Calculated properties

WVO₄ (Pmc2₁, No. 26) was studied in r²SCAN, where its ΔE_f equals -2.3 eV per atom. Within r²SCAN, L12 TaRh3 (Pm-3m) is found to have a ΔE_f of -0.6 eV per atom. Within r²SCAN, In₆ScY (P4/mmm, No. 123) is found to have a ΔE_f of -0.5 eV per atom. Within HSE06, Zn₃Cu₄ (Immm, No. 71) is found to have a ΔE_f of -0.1 eV per atom. TaNbAs2 (Cm) was studied in r²SCAN, where its ΔE_f equals -0.4 eV per atom. nickel monosilicide (NiSi) (Pmmn, No. 59) was studied in r²SCAN, where its ΔE_f equals -0.4 eV per atom. Experiment gives NiSi (Pnma) a formation enthalpy of -86.1 kJ/mol, or -0.446 eV/atom (298 K). Within MACE-MPA-0 (machine-learned potential), AlGaRh₄Sc₂ (P4/mmm, No. 123) is found to have a ΔE_f of -1.0 eV per atom. Within PET-OMAD-S (machine-learned potential), PdPtLiZn (I4/mmm) is found to have a ΔE_f of -0.5 eV per atom. Co2Cu7Sn3 (Imm2) was studied in PBEsol, where its ΔE_f equals 0.0 eV per atom. Within HSE06+D3(BJ), C6H2Cl4 (P21/c) (remark: doubtful: it includes the strain energy of another functional's geometry) is found to have a ΔE_f of -0.1 eV per atom. Within PET-OMat-S (machine-learned potential), FeRhP₂ (P2₁/m, No. 11) is found to have a ΔE_f of -0.6 eV per atom. PbPt₂Ge₂ (P6₃/mmc, No. 194) was studied in r²SCAN, where its ΔE_f equals -0.3 eV per atom. Within RPA@PBEsol, NiAs-type VS (P63/mmc) (remark: doubtful: it includes the strain energy of another functional's geometry) is found to have a ΔE_f of -1.1 eV per atom. When it is measured, the formation enthalpy is -188 kJ/mol (B8, 298 K). Within optPBE-vdW, RuAu₂Br₆ (R3̄, No. 148) is found to have a ΔE_f of -0.4 eV per atom. AlAuAg₂ (P4/mmm, No. 123) was studied in RPA@r2SCAN (remark: doubtful: it includes the strain energy of another functional's geometry), where its ΔE_f equals 0.0 eV per atom. Within PBEsol, CaHfO3 (R-3) is found to have a ΔE_f of -3.5 eV per atom. As measured, CaHfO3 (Pnma) has a formation enthalpy of -433 kcal/mol (298 K).